C<sub>5</sub>H<sub>5</sub>ClIN [P2<sub>1</sub>/m, no. 11]
functional: HISS+SOC
theoretical energy gap: 3.18 eV